Simulation summary

substitutional B on Si site 2 (2 Ge and 2 Si neighbors) in layer 3 of the a-Ti₀.₆₂(Si,Ge)0.38/Si₀.₅Ge₀.₅ interface (sample 1) | HSE06+SOC | ΔE_seg (bulk reference): -0.446 eV | ΔΦBn: 0.507 eV